DFT results

When a pair made of a C atom occupying an O lattice site and a Cl atom occupying an O lattice site in m-ZrO$_2$ (charge 0, spin 1/2, on the O site with 4 Zr at a mean 2.21 Å and the O site with 3 Zr at a mean 2.09 Å, about C1 symmetry, nucleus: Zr with 6 O at 2.09 to 2.23 Å, 1 C at 2.27 Å and 1 Cl at 3.24 Å, 2.27 Å from the atom with the most spin) is calculated with r2SCAN on HSE06 geometries (remark: this charge is never the stable one; the isotropic part is numerically unsure by about 3 MHz; the isotropic part lacks core polarization; in a test radical the isotropic part was over 25% off the all-electron value), the ⁹¹Zr isotropic hyperfine coupling constant is 9.11 MHz.
When F on O's site next to La on Hf's site in HfZrO4 (space group Pc) (polar orthorhombic phase, Hf and Zr in alternate (001) planes, charge -1, spin 1/2, on the O site with 1 Hf and 2 Zr at a mean 2.11 Å, about C1 symmetry, nucleus: Zr with 6 O at 2.10 to 2.40 Å and 1 F at 2.16 Å, with the most spin) is calculated with PBEsol on HSE06 geometries (remark: hardly checked against measurements for such a metal; much of the isotropic part may be the PAW potential's error; the isotropic part is numerically unsure by about 3 MHz; the orbital term is left out, and may be large; the isotropic part lacks core polarization), the ⁹¹Zr isotropic hyperfine coupling constant is 40.7 MHz.